Simulation summary

r2SCAN+U with the gap of HSE06, with independent particles run on bismuth chromite [Pnma, orthorhombic], gap: HSE06, wavelength: 193, period: 100, width: 30, height: 225 finished: film refractive index at 193 nm = 2.96, extinction coefficient k of the film at 193 nm = 1.81
r2SCAN, with independent particles run on Ni3Cu2Se8 [C2/m, monoclinic], gap: HSE06, wavelength: 193, period: 100, width: 30, height: 225 finished: film refractive index at 193 nm = 1.94, extinction coefficient k of the film at 193 nm = 1.19
r2SCAN with the gap of G₀W₀@r2SCAN, with independent particles run on tetragonal lithium indate, gap: G0W0, wavelength: 193, period: 100, width: 30, height: 150 finished: film refractive index at 193 nm = 2.17, extinction coefficient k of the film at 193 nm = 0.40
PBEsol, with independent particles run on Cu3PtLa2 [Imm2, orthorhombic], gap: HSE06, wavelength: 193, period: 100, width: 30, height: 150 finished: film refractive index at 193 nm = 1.10, extinction coefficient k of the film at 193 nm = 1.80
r2SCAN+U, with independent particles run on Ni3Se4O10Cl2 [C2/m, monoclinic], gap: own, wavelength: 193, period: 100, width: 30, height: 150 finished: film refractive index at 193 nm = 2.02, extinction coefficient k of the film at 193 nm = 0.85
r2SCAN with the gap of HSE06, with independent particles run on π-erbium borate, gap: HSE06, wavelength: 193, period: 100, width: 30, height: 118 finished: film refractive index at 193 nm = 2.00, extinction coefficient k of the film at 193 nm = 0.00
r2SCAN with the gap of VASP's G₀W₀@r2SCAN, with independent particles run on VZn2O4 [Imma, orthorhombic], gap: G0W0, wavelength: 193, period: 100, width: 30, height: 150 finished: film refractive index at 193 nm = 2.37, extinction coefficient k of the film at 193 nm = 0.90
PBEsol, with independent particles run on Ga2Ag4La [Cmmm, orthorhombic], gap: HSE06, wavelength: 193, period: 100, width: 30, height: 150 finished: film refractive index at 193 nm = 0.92, extinction coefficient k of the film at 193 nm = 1.76